Calculated properties

triclinic KC2O2N5 (P-1, no. 2); DFT (r2SCAN); mass per unit volume 2.11 g/cm³; energy relative to competing phases 669 meV/atom; E_coh per atom 4.59 eV/atom
hexagonal Lu3NiRhIn4 (P-6, no. 174); r2SCAN+rVV10; mass per unit volume 10.19 g/cm³; energy relative to competing phases 23 meV/atom; E_coh per atom 4.54 eV/atom; total density of states (TDOS) at E_F 0.43 per eV per atom
rhombohedral KIn2Se2 (R-3m, no. 166), nonmagnetic calculation; r2SCAN+rVV10; mass per unit volume 5.12 g/cm³; E_coh per atom 3.19 eV/atom; total density of states (TDOS) at E_F 0.19 per eV per atom
HfCuGe2 (P4/nmm); DFT (r2SCAN); mass per unit volume 9.96 g/cm³; energy relative to competing phases -3 meV/atom; E_coh per atom 4.92 eV/atom; total density of states (TDOS) at E_F 0.36 per eV per atom
hexagonal ErZn3P3 (P6_3/mmc, no. 194); DFT (r2SCAN); mass per unit volume 5.67 g/cm³; energy relative to competing phases -14 meV/atom
pyrite-type platinum pernitride; DFT (r2SCAN); mass per unit volume 13.23 g/cm³; energy relative to competing phases 359 meV/atom; E_coh per atom 4.74 eV/atom
tetragonal Ag3Hg2In3Te8 (P-4, no. 81); r2SCAN+rVV10; mass per unit volume 6.40 g/cm³; energy relative to competing phases 2 meV/atom; E_coh per atom 2.70 eV/atom
cubic BaBi3 (Pm-3m, no. 221); r2SCAN+rVV10; mass per unit volume 9.52 g/cm³; energy relative to competing phases 47 meV/atom; E_coh per atom 3.03 eV/atom; total density of states (TDOS) at E_F 0.51 per eV per atom
rhombohedral Sc6NbO12 (R-3, no. 148); DFT (r2SCAN); mass per unit volume 4.24 g/cm³; energy relative to competing phases 72 meV/atom; E_coh per atom 6.93 eV/atom; total density of states (TDOS) at E_F 0.43 per eV per atom
monoclinic Bi2MgO4 (C2/m, no. 12); DFT (r2SCAN); mass per unit volume 7.99 g/cm³; energy relative to competing phases 49 meV/atom; E_coh per atom 4.24 eV/atom
tetragonal ordered ZnTe0.5S0.5 (I-42d, no. 122); r2SCAN+rVV10; mass per unit volume 5.16 g/cm³; energy relative to competing phases 37 meV/atom; E_coh per atom 2.95 eV/atom
β-NaFeO2-type magnesium silicon nitride; DFT (r2SCAN); mass per unit volume 3.15 g/cm³; energy relative to competing phases -183 meV/atom; E_coh per atom 5.36 eV/atom [experimental value: density 3140 kg/m³, or 3.14 g/cm³ (ceramic, 300 K)]
trigonal Ag7Au2 (P-31m, no. 162); DFT (r2SCAN); mass per unit volume 12.24 g/cm³; energy relative to competing phases 14 meV/atom; E_coh per atom 3.03 eV/atom; total density of states (TDOS) at E_F 0.26 per eV per atom
MgZr4N5 (C2/m); DFT (r2SCAN); mass per unit volume 6.47 g/cm³; energy relative to competing phases 29 meV/atom; E_coh per atom 6.65 eV/atom; total density of states (TDOS) at E_F 0.25 per eV per atom
Mg14GaBi (P-6m2); DFT (r2SCAN); mass per unit volume 2.86 g/cm³; energy relative to competing phases 56 meV/atom; E_coh per atom 1.84 eV/atom; total density of states (TDOS) at E_F 0.35 per eV per atom
trigonal CaZn2N2 (P-3m1, no. 164); r2SCAN+rVV10; mass per unit volume 5.43 g/cm³; energy relative to competing phases -110 meV/atom; E_coh per atom 3.63 eV/atom
orthorhombic Rb2Ag2SnTe4 (Fmm2, no. 42); r2SCAN+rVV10; mass per unit volume 5.64 g/cm³; energy relative to competing phases -4 meV/atom; E_coh per atom 2.99 eV/atom
La2Pt4Al3 (Cmce); DFT (r2SCAN); mass per unit volume 11.02 g/cm³; energy relative to competing phases 56 meV/atom; E_coh per atom 5.76 eV/atom; total density of states (TDOS) at E_F 0.47 per eV per atom
orthorhombic ordered ZnSe0.25S0.75 (Pmm2, no. 25); r2SCAN+rVV10; mass per unit volume 4.52 g/cm³; energy relative to competing phases 6 meV/atom; E_coh per atom 3.26 eV/atom
monoclinic Ag2InGaTe2Se2 (C2, no. 5); r2SCAN+rVV10; mass per unit volume 5.85 g/cm³; energy relative to competing phases 23 meV/atom; E_coh per atom 3.18 eV/atom
monoclinic HfSe2S (P2_1/m, no. 11); r2SCAN+rVV10; mass per unit volume 6.86 g/cm³; energy relative to competing phases -6 meV/atom; E_coh per atom 5.06 eV/atom
L21 Au2HfIn; DFT (PBEsol); mass per unit volume 15.22 g/cm³; energy relative to competing phases 45 meV/atom; total density of states (TDOS) at E_F 0.29 per eV per atom
trigonal MgNi2Sn2 (P-3m1, no. 164); DFT (r2SCAN); mass per unit volume 7.31 g/cm³; energy relative to competing phases 11 meV/atom; E_coh per atom 3.75 eV/atom; total density of states (TDOS) at E_F 0.22 per eV per atom
Ba4SiAs4 (P-43n); r2SCAN+rVV10; mass per unit volume 4.92 g/cm³; energy relative to competing phases -31 meV/atom; E_coh per atom 4.12 eV/atom
rhombohedral Tm2GeTe (R-3m, no. 166); r2SCAN+rVV10; mass per unit volume 8.59 g/cm³; energy relative to competing phases -34 meV/atom; total density of states (TDOS) at E_F 0.11 per eV per atom
trigonal SrMnTeO6 (P312, no. 149); DFT (r2SCAN); mass per unit volume 5.02 g/cm³; energy relative to competing phases -68 meV/atom; E_coh per atom 4.75 eV/atom
monoclinic RhPd3Sb8 (P2/m, no. 10); r2SCAN+rVV10; mass per unit volume 8.32 g/cm³; energy relative to competing phases 9 meV/atom; E_coh per atom 3.85 eV/atom; total density of states (TDOS) at E_F 0.28 per eV per atom
Ca2YRuO6 (Pc); DFT (r2SCAN); mass per unit volume 4.82 g/cm³; energy relative to competing phases 13 meV/atom; E_coh per atom 5.89 eV/atom
Nb4SiC3 MAX phase; DFT (r2SCAN); mass per unit volume 7.19 g/cm³; energy relative to competing phases 57 meV/atom; E_coh per atom 7.27 eV/atom; total density of states (TDOS) at E_F 0.45 per eV per atom
La3Fe (Pnma); DFT (r2SCAN); mass per unit volume 6.37 g/cm³; E_coh per atom 3.97 eV/atom; total density of states (TDOS) at E_F 0.84 per eV per atom
Sc5AsSe4 (I4/m); DFT (r2SCAN); mass per unit volume 5.01 g/cm³; energy relative to competing phases 14 meV/atom; E_coh per atom 5.10 eV/atom; total density of states (TDOS) at E_F 0.59 per eV per atom
orthorhombic YCoC2 (Amm2, no. 38); DFT (r2SCAN); mass per unit volume 5.98 g/cm³; energy relative to competing phases 5 meV/atom; E_coh per atom 6.40 eV/atom; total density of states (TDOS) at E_F 0.35 per eV per atom